DFT results

When KCuHfSe<sub>2</sub>S (space group #63) (T/K = 300) is calculated with r²SCAN, the frequency below which phonons contribute 50% of κ<sub>L</sub> in 100 nm grains is 52 1/cm and the frequency below which phonons contribute 90% of κ<sub>L</sub> in 100 nm grains is 126 1/cm.
We ran r2SCAN+rVV10 on SbSeI (space group Pnma) (at 600 K) and found that its frequency below which phonons contribute 50% of κ<sub>L</sub> in 100 nm grains is 35 1/cm and its frequency below which phonons contribute 90% of κ<sub>L</sub> in 100 nm grains is 106 1/cm.
We ran r²SCAN on BiPtSbO₆ (space group No. 163) (calculated at 300 K) and found that its frequency below which phonons contribute 50% of κ<sub>L</sub> in 100 nm grains is 71 1/cm and its frequency below which phonons contribute 90% of κ<sub>L</sub> in 100 nm grains is 210 1/cm.
We ran r2SCAN+rVV10 on K2MnSe2 (space group Ibam) (at 300 K) and found that its frequency below which phonons contribute 50% of κ<sub>L</sub> in 100 nm grains is 40 1/cm and its frequency below which phonons contribute 90% of κ<sub>L</sub> in 100 nm grains is 111 1/cm.
We ran r2SCAN+rVV10 on InAlS3 (space group Cmc21) (at 600 K) and found that its frequency below which phonons contribute 50% of κ<sub>L</sub> in 100 nm grains is 67 1/cm and its frequency below which phonons contribute 90% of κ<sub>L</sub> in 100 nm grains is 157 1/cm.
We ran r²SCAN on CuPdO<sub>2</sub> (space group #53) (T/K = 600) and found that its frequency below which phonons contribute 50% of κ<sub>L</sub> in 100 nm grains is 97 1/cm and its frequency below which phonons contribute 90% of κ<sub>L</sub> in 100 nm grains is 212 1/cm.
When BaDy2S4 (space group Pnma) (at 600 K) is calculated with r2SCAN+rVV10, the frequency below which phonons contribute 50% of κ<sub>L</sub> in 100 nm grains is 51 1/cm and the frequency below which phonons contribute 90% of κ<sub>L</sub> in 100 nm grains is 109 1/cm.
When Ba4Ta2WO12 (space group R3m) (at 300 K) is calculated with r²SCAN, the frequency below which phonons contribute 50% of κ<sub>L</sub> in 100 nm grains is 66 1/cm and the frequency below which phonons contribute 90% of κ<sub>L</sub> in 100 nm grains is 319 1/cm.
We ran r²SCAN on Sr2TaN3 (space group C2/c) (at 600 K) and found that its frequency below which phonons contribute 50% of κ<sub>L</sub> in 100 nm grains is 56 1/cm and its frequency below which phonons contribute 90% of κ<sub>L</sub> in 100 nm grains is 272 1/cm.
We ran r²SCAN on LaAgOSe (space group #129) (T/K = 300) and found that its frequency below which phonons contribute 50% of κ<sub>L</sub> in 100 nm grains is 132 1/cm and its frequency below which phonons contribute 90% of κ<sub>L</sub> in 100 nm grains is 378 1/cm.
We ran r2SCAN+U on MnGa<sub>2</sub>WO<sub>8</sub> (space group #65) (T/K = 600) and found that its frequency below which phonons contribute 50% of κ<sub>L</sub> in 100 nm grains is 132 1/cm and its frequency below which phonons contribute 90% of κ<sub>L</sub> in 100 nm grains is 438 1/cm.
We ran r2SCAN+rVV10 on La<sub>3</sub>CuGeSe<sub>7</sub> (space group #173) (T/K = 600) and found that its frequency below which phonons contribute 50% of κ<sub>L</sub> in 100 nm grains is 35 1/cm and its frequency below which phonons contribute 90% of κ<sub>L</sub> in 100 nm grains is 85 1/cm.
When Ba<sub>2</sub>Mn(PO<sub>4</sub>)<sub>2</sub> (space group #14) (T/K = 300) is calculated with r2SCAN+U, the frequency below which phonons contribute 50% of κ<sub>L</sub> in 100 nm grains is 40 1/cm and the frequency below which phonons contribute 90% of κ<sub>L</sub> in 100 nm grains is 208 1/cm.
When LaMnO<sub>4</sub> (space group #141) (T/K = 600) is calculated with r2SCAN+U, the frequency below which phonons contribute 50% of κ<sub>L</sub> in 100 nm grains is 67 1/cm and the frequency below which phonons contribute 90% of κ<sub>L</sub> in 100 nm grains is 178 1/cm.
When EuCl3 (space group P21/m) (at 300 K) is calculated with r2SCAN+rVV10, the frequency below which phonons contribute 50% of κ<sub>L</sub> in 100 nm grains is 47 1/cm and the frequency below which phonons contribute 90% of κ<sub>L</sub> in 100 nm grains is 168 1/cm.
We ran r²SCAN on tetragonal spinel lithium zinc niobate (T/K = 300) and found that its frequency below which phonons contribute 50% of κ<sub>L</sub> in 100 nm grains is 63 1/cm and its frequency below which phonons contribute 90% of κ<sub>L</sub> in 100 nm grains is 134 1/cm.
When MgBeS2 (space group I-42d) (at 600 K) is calculated with r²SCAN, the frequency below which phonons contribute 50% of κ<sub>L</sub> in 100 nm grains is 108 1/cm and the frequency below which phonons contribute 90% of κ<sub>L</sub> in 100 nm grains is 261 1/cm.
We ran r²SCAN on CaLa<sub>2</sub>ZrO<sub>6</sub> (space group #146) (T/K = 300) and found that its frequency below which phonons contribute 50% of κ<sub>L</sub> in 100 nm grains is 58 1/cm and its frequency below which phonons contribute 90% of κ<sub>L</sub> in 100 nm grains is 177 1/cm.
We ran r²SCAN on CdSc<sub>2</sub>S<sub>4</sub> thiospinel (T/K = 600) and found that its frequency below which phonons contribute 50% of κ<sub>L</sub> in 100 nm grains is 55 1/cm and its frequency below which phonons contribute 90% of κ<sub>L</sub> in 100 nm grains is 170 1/cm.
When YIn<sub>3</sub>Se<sub>4</sub> (space group #166) (T/K = 300) is calculated with r2SCAN+rVV10, the frequency below which phonons contribute 50% of κ<sub>L</sub> in 100 nm grains is 54 1/cm and the frequency below which phonons contribute 90% of κ<sub>L</sub> in 100 nm grains is 166 1/cm.
When SrSn<sub>4</sub>Se<sub>8</sub> (space group #166) (T/K = 300) is calculated with r2SCAN+rVV10, the frequency below which phonons contribute 50% of κ<sub>L</sub> in 100 nm grains is 36 1/cm and the frequency below which phonons contribute 90% of κ<sub>L</sub> in 100 nm grains is 120 1/cm.
We ran r²SCAN on Nd3RuO7 (space group Amm2) (at 300 K) and found that its frequency below which phonons contribute 50% of κ<sub>L</sub> in 100 nm grains is 87 1/cm and its frequency below which phonons contribute 90% of κ<sub>L</sub> in 100 nm grains is 320 1/cm.
We ran r²SCAN on Y<sub>6</sub>PtO<sub>12</sub> (space group #148) (T/K = 300) and found that its frequency below which phonons contribute 50% of κ<sub>L</sub> in 100 nm grains is 73 1/cm and its frequency below which phonons contribute 90% of κ<sub>L</sub> in 100 nm grains is 223 1/cm.
We ran r2SCAN+rVV10 on Cs₂Cr₂USe₆ (space group No. 12) (calculated at 600 K) and found that its frequency below which phonons contribute 50% of κ<sub>L</sub> in 100 nm grains is 35 1/cm and its frequency below which phonons contribute 90% of κ<sub>L</sub> in 100 nm grains is 113 1/cm.